Simulation summary

tetragonal MnTiN (P4/nmm, #129) (double counting: fixed, bands: r2scan, kelvin: 600) was studied in r²SCAN+DMFT at 600 K with a fixed double counting, paramagnetic, where its gap in the paramagnetic DMFT spectral function equals 0.0 eV, its max. long-lived local moment mz (DMFT, PM phase) equals 0.86 μ_B and its largest DMFT instantaneous local moment m_inst along the spin quantisation axis equals 2.27 μ_B.
Within PBEsol+DMFT at 600 K with a fixed double counting, paramagnetic, tetragonal Fe4CoAl5 (P4/m, #83) (double counting: fixed, bands: pbesol, kelvin: 600) is found to have a gap in the paramagnetic DMFT spectral function of 0.0 eV, a DMFT mass renormalization of 2.80, a linear specific-heat coefficient γ (DMFT, per f.u.) of 66.9 mJ/(mol K²), a max. long-lived local moment mz (DMFT, PM phase) of 1.06 μ_B and a largest DMFT instantaneous local moment m_inst along the spin quantisation axis of 1.90 μ_B.
trigonal Fe7Rh4Ga (P-3m1, #164) (double counting: fixed, bands: pbesol, kelvin: 600) was studied in PBEsol+DMFT at 600 K with a fixed double counting, paramagnetic, where its gap in the paramagnetic DMFT spectral function equals 0.0 eV, its max. long-lived local moment mz (DMFT, PM phase) equals 2.76 μ_B and its largest DMFT instantaneous local moment m_inst along the spin quantisation axis equals 2.93 μ_B.
Within PBEsol+DMFT at 600 K with a fixed double counting, paramagnetic, tetragonal V4CoGa3 (P-4m2, #115) (double counting: fixed, bands: pbesol, kelvin: 600) is found to have a gap in the paramagnetic DMFT spectral function of 0.0 eV, a DMFT mass renormalization of 1.47, a linear specific-heat coefficient γ (DMFT, per f.u.) of 33.1 mJ/(mol K²), a max. long-lived local moment mz (DMFT, PM phase) of 0.38 μ_B and a largest DMFT instantaneous local moment m_inst along the spin quantisation axis of 1.93 μ_B.
Within r²SCAN+DMFT at 600 K with a fixed double counting, paramagnetic, hexagonal CoNi6 (P-6m2, #187) (double counting: fixed, bands: r2scan, kelvin: 600) is found to have a gap in the paramagnetic DMFT spectral function of 0.0 eV, a max. long-lived local moment mz (DMFT, PM phase) of 1.46 μ_B and a largest DMFT instantaneous local moment m_inst along the spin quantisation axis of 1.81 μ_B.
Within PBEsol+DMFT at 600 K, paramagnetic, V7CrGa4N4 (P63mc) (double counting: following, bands: pbesol, kelvin: 600) is found to have a gap in the paramagnetic DMFT spectral function of 0.0 eV, a DMFT mass renormalization of 1.66, a linear specific-heat coefficient γ (DMFT, per f.u.) of 58.0 mJ/(mol K²), a DMFT persistent local moment of 1.56 μ_B and a DMFT instantaneous local magnetic moment of 2.5 μ_B.
Within r²SCAN+DMFT at 600 K with a fixed double counting, paramagnetic, hexagonal Sc2Mn3Ru (P63/mmc, #194) (double counting: fixed, bands: r2scan, kelvin: 600) is found to have a gap in the paramagnetic DMFT spectral function of 0.0 eV, a DMFT mass renormalization of 1.45, a linear specific-heat coefficient γ (DMFT, per f.u.) of 30.7 mJ/(mol K²), a max. long-lived local moment mz (DMFT, PM phase) of 0.51 μ_B and a largest DMFT instantaneous local moment m_inst along the spin quantisation axis of 2.07 μ_B.
Within PBEsol+DMFT at 600 K with a fixed double counting, paramagnetic, orthorhombic LaCo2Cu3 (Cmmm, #65) (double counting: fixed, bands: pbesol, kelvin: 600) is found to have a gap in the paramagnetic DMFT spectral function of 0.0 eV, a DMFT mass renormalization of 2.02, a linear specific-heat coefficient γ (DMFT, per f.u.) of 36.9 mJ/(mol K²), a max. long-lived local moment mz (DMFT, PM phase) of 0.72 μ_B and a largest DMFT instantaneous local moment m_inst along the spin quantisation axis of 1.56 μ_B.
Within PBEsol+DMFT at 600 K with a fixed double counting, paramagnetic, orthorhombic NiPd2Se (Cmcm, #63) (double counting: fixed, bands: pbesol, kelvin: 600) is found to have a gap in the paramagnetic DMFT spectral function of 0.0 eV, a DMFT mass renormalization of 2.06, a linear specific-heat coefficient γ (DMFT, per f.u.) of 14.7 mJ/(mol K²), a max. long-lived local moment mz (DMFT, PM phase) of 0.43 μ_B and a largest DMFT instantaneous local moment m_inst along the spin quantisation axis of 1.03 μ_B.
tetragonal Cr2Nb11O8 (I4/mmm, #139) (double counting: following, bands: pbesol, kelvin: 600) was studied in PBEsol+DMFT at 600 K, paramagnetic, where its gap in the paramagnetic DMFT spectral function equals 0.0 eV, its DMFT mass renormalization equals 1.15, its linear specific-heat coefficient γ (DMFT, per f.u.) equals 37.6 mJ/(mol K²), its max. long-lived local moment mz (DMFT, PM phase) equals 0.21 μ_B and its largest DMFT instantaneous local moment m_inst along the spin quantisation axis equals 1.87 μ_B.
Within r²SCAN+DMFT at 600 K with J = 1.15 eV, paramagnetic, cubic perovskite SrCoO3 (Pm-3m) (j: 1.15, double counting: following, bands: r2scan, kelvin: 600) is found to have a gap in the paramagnetic DMFT spectral function of 0.0 eV, a max. long-lived local moment mz (DMFT, PM phase) of 1.22 μ_B and a largest DMFT instantaneous local moment m_inst along the spin quantisation axis of 1.79 μ_B.
Lu4Co4Tl3Ga (Pmm2) (double counting: fixed, kelvin: 600) was studied in PBEsol+DMFT at 600 K with a fixed double counting, paramagnetic, where its gap in the paramagnetic DMFT spectral function equals 0.0 eV, its DMFT mass renormalization equals 1.58, its linear specific-heat coefficient γ (DMFT, per f.u.) equals 51.4 mJ/(mol K²), its max. long-lived local moment mz (DMFT, PM phase) equals 0.61 μ_B and its largest DMFT instantaneous local moment m_inst along the spin quantisation axis equals 1.52 μ_B.